| Compound | Symmetry | Functional | Incompressibility [GPa] |
|---|---|---|---|
| Nb3Ti3Ge2Si | P-62m | DFT-PBEsol | 176 |